DFT results

acetic acid adsorbed on amorphous Si2N2O with 1.7 NH2, 3.4 OH and 3.4 NH per nm², molecular adsorbate, areal density 0.85 nm⁻²
functional: HSE06-D3//r²SCAN+rVV10
remark: not checked against measurements; one small patch, and a learned potential made the glass; the surface is metastable, as it has a lower form
adsorption energy (negative if bound): -1.03 eV

Cu(acac)2 adsorbed on hydroxylated α-Al2O3(0001), with 15.3 bridging OH per nm², coverage 0.73 per nm², intact
functional: HSE06-D3//r²SCAN+rVV10
remark: not checked against measurements
adsorption energy (negative if bound): -2.12 eV

SiMe3(NMe2) adsorbed on AlN(0001), with NH2 on three in four of the top Al atoms and NH3 on the rest, molecular adsorbate, areal density 1.00 nm⁻²
functional: RPBE-D3//r²SCAN+rVV10
remark: not checked against measurements; the slab has an unscreened polarization field
adsorption energy (negative if bound): -0.63 eV

CF$_2$ adsorbed on GaN(0001) with OH on 3/4 of the top Ga atoms and H$_2$O on the remaining 1/4, molecular adsorbate, areal density 0.95 nm⁻²
functional: HSE06-D3//r²SCAN+rVV10
remark: not checked against measurements; the slab has an unscreened polarization field; the surface is metastable, as it has a lower form; at best metastable, as a reacted form is lower in r2SCAN+rVV10
adsorption energy (negative if bound): -0.65 eV

H$_2$O$_2$ on mixed F/NH-terminated β-Si$_3$N$_4$(0001), 6.0 F and 6.0 NH per nm², molecular adsorbate, areal density 0.67 nm⁻²
functional: RPBE-D3//r²SCAN+rVV10
remark: not checked against measurements
adsorption energy (negative if bound): -0.45 eV

CH2 adsorbed on bare CoSi2(111), ending in a Si-Co-Si trilayer, coverage 0.91 per nm², intact
functional: vdW-DF2
remark: not checked against measurements
adsorption energy (negative if bound): -3.88 eV

CH$_3$C(CH$_2$)OH on the (111) surface of rhodium
functional: RPBE//rev-vdW-DF2
remark: the same calculation in rev-vdW-DF2 missed its lab check
adsorption energy (negative if bound): -0.10 eV
formation energy (against CH4(g), H2O(g) and H2(g)): 3.62 eV

AlI3 adsorbed on Al-terminated θ-CuAl2(001) precovered with 15.7 Al per nm², A = 1.46 nm²
functional: rev-vdW-DF2
remark: this method missed its lab check on clean surfaces; an adsorbed state may be short-lived
adsorption energy (negative if bound): -1.99 eV
change in adsorption energy from the clean surface (positive if weaker): 0.19 eV

pyridine adsorbed on hydroxylated anatase TiO2(001), with 4.7 terminal OH per nm², molecular adsorbate, areal density 0.78 nm⁻²
functional: RPBE-D3//r²SCAN+rVV10
remark: not checked against measurements; the real surface's reconstruction is left out
adsorption energy (negative if bound): -0.87 eV

H$_2$O adsorbed on Si$_{0.5}$Ge$_{0.5}$(100) with OH on the Si and H on the Ge of each dimer, on alternate sides of the row, molecular adsorbate, areal density 0.82 nm⁻²
functional: r²SCAN+rVV10
remark: not checked against measurements; one random arrangement of the alloy
adsorption energy (negative if bound): -0.68 eV

pyridine adsorbed on a free monolayer of MoS2, with one top S in 16 missing, molecular adsorbate, areal density 0.72 nm⁻²
functional: rev-vdW-DF2//r²SCAN+rVV10
remark: not checked against measurements
adsorption energy (negative if bound): -0.45 eV

SiH3(NMe2) adsorbed on a free monolayer of WSe2, molecular adsorbate, areal density 0.66 nm⁻²
functional: RPBE-D3//r²SCAN+rVV10
remark: not checked against measurements
adsorption energy (negative if bound): -0.52 eV

CH$_4$ adsorbate on non-crystalline InGaZnO$_4$ with an areal density of 6.9 OH groups per nm², molecular adsorbate, areal density 0.86 nm⁻²
functional: HSE06-D3//r²SCAN+rVV10
remark: not checked against measurements; one small patch, and a learned potential made the glass; the surface is metastable, as it has a lower form
adsorption energy (negative if bound): -0.28 eV

EtSH adsorbed on Si(111), with one H on each top Si atom, coverage 0.87 per nm², intact
functional: r²SCAN+rVV10
remark: not checked against measurements
adsorption energy (negative if bound): -0.25 eV

MeSH adsorbed on bare RuO2(110), molecular adsorbate, areal density 0.85 nm⁻²
functional: rev-vdW-DF2
remark: the same calculation in r2SCAN+rVV10 missed its lab check; at best metastable, as a reacted form is lower in r2SCAN+rVV10
adsorption energy (negative if bound): -1.72 eV

Hf(OEt)4 adsorbed on amorphous SiO2 with 2.1 OSiMe3 and 2.1 OH per nm², molecular adsorbate, areal density 0.69 nm⁻²
functional: HSE06-D3//r²SCAN+rVV10
remark: not checked against measurements; one small patch, and a learned potential made the glass; counts from the monomer, though the vapour can be largely dimers; the surface is metastable, as it has a lower form
adsorption energy (negative if bound): -1.32 eV